{"compound": "triclinic HfTaSe₂Te₂", "space_group": "P1̄", "system": "neutral selenium-on-tellurium antisite defect (Se_{Te}) (next to 1 Hf and 2 Ta), supercell of 24 atoms", "method": "rVV10", "remark": "doubtful: it relaxed to a cell whose proportions differ from the given one's by over 8%", "DOS near EF (about ±0.4 eV) [states/eV per atom]": 0.493}
{"compound": "VAlO3", "space_group": "P21/m", "system": "(010) surface, 12.2 Å film", "method": "hybrid DFT (HSE06)", "remark": "not the ground state", "ionization potential [eV]": 5.27}
{"compound": "tetragonal copper cadmium germanium sulfide", "space_group": "I4̄2m", "system": "neutral cadmium-site vacancy (V_{Cd}), 32-atom cell, μi = μi(pure element)", "method": "DFT (PBEsol)", "formation enthalpy [eV]": 1.98}
{"compound": "trigonal Rb₂NaMnH₆", "space_group": "P3̄m1", "system": "neutral manganese-site vacancy (V_{Mn}), supercell of 60 atoms", "method": "TASK", "remark": "doubtful: differences from other cells or methods may come from unequal k-meshes, smearings or other settings", "maximum atom-resolved spin moment [μ_B]": 3.402}
{"compound": "SrCuGe", "space_group": "P-6m2", "method": "r2SCAN+rVV10", "remark": "doubtful", "DOS near EF (about ±0.4 eV) [states/eV per atom]": 0.515}
{"compound": "CoAs2O6", "space_group": "P-31m", "system": "(10-11) surface, 9.1 Å film", "method": "DFT (r2SCAN)", "remark": "not the ground state", "maximum atom-resolved spin moment [μ_B]": 2.674}
{"compound": "Pt2SnBi", "space_group": "P-6m2", "system": "(11-20) surface, 6.4 Å film", "method": "HSE12s", "computed band-gap energy [eV]": 0.00}
{"compound": "orthorhombic Al₂BAs₃(010) surface", "space_group": "Imm2", "system": "film 5.7 angstroms in thickness", "method": "WC", "remark": "doubtful: the gap is so narrow that the bands may be crossed or inverted", "computed minimum direct band gap [eV]": 0.389}
{"compound": "ZnCN2", "space_group": "R-3m", "system": "(11-20) surface, 9.7 Å film", "method": "DFT (LDA)", "ionization potential [eV]": 5.88}
{"compound": "tetragonal ScRuPtSn(100) surface", "space_group": "I4̄m2", "system": "film 8.6 angstroms in thickness", "method": "DFT (r2SCAN)", "DOS near EF (about ±0.2 eV) [states/eV per atom]": 0.441}
{"compound": "W2N3", "system": "S substituting for N (3-fold site) in a sheet, 1 in 21", "method": "HISS", "DOS near EF (about ±0.4 eV) [states/eV per atom]": 0.199}
{"compound": "iridium monoboride", "system": "(100) slab, approx. thickness 8 Å, Rh instead of the outermost Ir", "method": "TM", "work function φ [eV]": 5.02}
{"compound": "Sc4C2SbP", "space_group": "P-6m2", "method": "DFT (LDA)", "DOS near EF (about ±0.4 eV) [states/eV per atom]": 0.261}
{"compound": "monoclinic AgGeSiP₃(010) surface", "space_group": "Cm", "system": "film 3.8 angstroms in thickness", "method": "PET-MAD-S 1.6 (machine-learned potential)", "surface formation energy [J/m2]": 0.60}
{"compound": "orthorhombic PdAu₃In(001) surface", "space_group": "Cmcm", "system": "film 7.9 angstroms in thickness", "method": "DFT (PBEsol)", "work function φ [eV]": 4.87}
{"compound": "orthorhombic ordered Ta₁.₅Nb₀.₅Ru₃", "space_group": "Amm2", "method": "DFT (PBEsol)", "volume per atom [Å³/atom]": 15.3}
{"compound": "trigonal ordered Sr₀.₅Ca₀.₅AgAs(112̄0) surface", "space_group": "P3̄m1", "system": "film 6.7 angstroms in thickness", "method": "hybrid DFT (HSE06)", "computed band-gap energy [eV]": 0.47}
{"compound": "beta-bismuth tetratitanate", "system": "substitutional vanadium on the titanium site (site 2 of 2), 1 out of 8", "method": "DFT (PBEsol)", "total spin moment ms of the cell [μ_B]": 1, "maximum atom-resolved spin moment [μ_B]": 0.589}
{"compound": "rhombohedral zinc germanate", "space_group": "R3̄", "method": "DD-RSH-CAM", "computed band-gap energy [eV]": 6.20, "measured": "band gap = 4.6 eV (willemite)"}
{"compound": "tetragonal Ca₃SnSe₄", "space_group": "P4/mmm", "method": "HSE03", "computed band-gap energy [eV]": 0.60}
{"compound": "orthorhombic gadolinium(III) telluride(001) surface", "space_group": "Pnma", "system": "film 11.6 angstroms in thickness", "method": "HISS", "remark": "doubtful: it includes the strain energy of another functional's geometry", "surface formation energy [J/m2]": 0.71}
{"compound": "tetragonal aluminium niobate", "space_group": "I4₁md", "method": "SevenNet-0 (machine-learned potential)", "softest optical mode frequency at q = 0 (negative if unstable) [cm⁻¹]": 125.8}
{"compound": "tetragonal CaCo₄In₆(001) surface", "space_group": "I4̄2m", "system": "film 9.5 angstroms in thickness", "method": "hybrid DFT (HSE06)", "work function φ [eV]": 4.43}
{"compound": "trigonal Zr₃MoAl₂N₂", "space_group": "P3m1", "method": "PET-OMat-S (machine-learned potential)", "G_Hill [GPa]": 84.84, "Hill-averaged Young's modulus [GPa]": 211.2, "elastic constant C11 [GPa]": 231.5, "elastic constant C12 [GPa]": 73.81, "elastic constant C13 [GPa]": 98.96, "elastic constant C33 [GPa]": 239.2}
{"compound": "monoclinic BiSbSe₂Te", "space_group": "P2₁/m", "method": "DFT (LDA)", "volume per atom [Å³/atom]": 28.2}
{"compound": "Co5Ni4Cu2Ag", "space_group": "Cm", "method": "DFT (r2SCAN)", "E_f [eV atom⁻¹]": 0.15}
{"compound": "tetragonal ordered CsRbTe₀.₂₅Se₀.₇₅", "space_group": "I4mm", "method": "SevenNet-0 (machine-learned potential)", "E_f [eV atom⁻¹]": -1.07}
{"compound": "SrO2", "space_group": "Immm", "system": "(010) surface, 10.9 Å film", "method": "DFT (r2SCAN)", "computed band-gap energy [eV]": 1.86}
{"compound": "hexagonal Sc₆PtSe₂", "space_group": "P6̄2m", "method": "DFT (PBEsol)", "computed band-gap energy [eV]": 0.00}
{"compound": "monoclinic gallium(II) iodide(100) surface", "space_group": "C2", "system": "film 12.4 angstroms in thickness", "method": "hybrid DFT (HSE06)", "electron affinity χ [eV]": 3.56}
{"compound": "Hf4VS8Se2", "space_group": "Cm", "method": "r2SCAN+D3(BJ)", "E_f [eV atom⁻¹]": -1.63}
{"compound": "orthorhombic Ni₂Zr₂Ge₃(010) surface", "space_group": "Cmcm", "system": "film 8.5 angstroms in thickness", "method": "DFT (PBEsol)", "surface formation energy [J/m2]": 1.01}